First-principles data

tetragonal Yb₅Fe₄Al₁₇Si₆ [#123]; r²SCAN; net magnetization: 0.00 μB/atom
cubic BaLaPd₄ [#216]; r²SCAN; average atomic basin volume of barium from Bader analysis: 22.4 Å³; average atomic basin volume of lanthanum from Bader analysis: 21.5 Å³; average atomic basin volume of palladium from Bader analysis: 19.9 Å³
Ta2Pd4Pt [C2/m]; r²SCAN; total DOS at the Fermi energy calculated with SOC: 0.50 per eV per atom
orthorhombic HfZrAs₂S₂ [#44]; r²SCAN; 450 nm reflectance: 42 %; 550 nm reflectance: 45 %; 633 nm reflectance: 44 %; 650 nm reflectance: 42 %